Calculated properties

When wolframite-type MgMoO4 in P2/c is calculated with DFT (PBEsol), the formation energy per atom is -2.39 eV/atom. When MgMoO4 (C2/m) is measured, the formation enthalpy is -341.2 kcal/mol, or -2.466 eV/atom (298 K, EMF).